Computed values

LDA run on Pb3Se4Sn2Te (space group #107), neutral Te_{Pb} center (next to 2 Se and 4 Te), simulation box of 30 atoms finished: average outward movement of the atoms coordinating the defect site = 0.009 Å, largest displacement of a host atom = 0.132 Å
r2SCAN run on Mg3SSe2(10-10) slab (space group #164), 9.8 Å thin film finished: theoretical VBM–CBM gap = 1.1 eV
MS2 run on C3Ta2Zr (space group #12), Sc_{Zr} center, 25% Sc doping finished: DOS near E_F (about ±0.4 eV) = 0.261 states/eV per atom
PBEsol run on MoRh (space group #187) finished: unit-cell parameter a = 2.744 Å, lattice parameter c = 4.389 Å, D_calc = 11.54 g/cc, average nearest-neighbor distance = 2.707 Å, min. internuclear distance = 2.707 Å
r²SCAN+SOC run on AlB2GaW2 (space group #5), Zn_{Al} center, on 1 of 5 sublattice sites finished: DOS near E_F (about ±0.4 eV) = 0.185 states/eV per atom
PET-OMAD-S (machine-learned potential) run on C5NbTa4(100) slab (space group #12), 9.1 Å thin film finished: surface energy per unit area = 3.7 J m-2
r2SCAN run on CsCl-type ClK(110) slab, 15.9 Å thin film finished: theoretical VBM–CBM gap = 5.1 eV [lab value: bulk ClK (phase not stated): band gap = 8.7 eV (crystal band edge)]
PW91 run on perovskite-type BLaRh3, O_{B} center, 25% O doping (remark: doubtful) finished: DOS near E_F (about ±0.4 eV) = 0.733 states/eV per atom
PBEsol run on Ba2O4Sn, thin (001)-oriented layer, slab thickness of about 13 Å finished: ionisation energy = 3.6 eV
PBE run on HfMoN2 (space group #187) finished: unit-cell parameter a = 3.005 Å, lattice parameter c = 5.582 Å
HSE06 run on O6PbSrTi2 (space group #99) finished: theoretical largest spacing between adjacent energy levels near the Fermi level = 2.681 eV, theoretical occupied-unoccupied gap = 2.681 eV [lab value: Pb0.5Sr0.5TiO3 (alloy): optical gap = 3.55 eV (film)]
PBE run on BaPb(010) slab (space group #63), 12.9 Å thin film finished: surface energy per unit area = 0.2 J m-2
r2SCAN run on CuLiPd2(110) slab (space group #225), 4.2 Å thin film finished: work function = 4.3 eV
PBE run on BaO6SbSrV (space group #6) (remark: doubtful: it includes the strain energy of another functional's geometry) finished: ΔE_mix vs. Pm Ba2SbVO6 and Pm Sr2SbVO6 = 3.636 meV per atom
LDA run on CdF9K3Mg2 (space group #164) (remark: doubtful: it includes the strain energy of another functional's geometry) finished: enthalpy of formation = -3.2 eV atom⁻¹
PBE+D3(BJ) run on Sb2SeTe2, sheet (remark: doubtful) finished: conduction band minimum below the vacuum level = 4.1 eV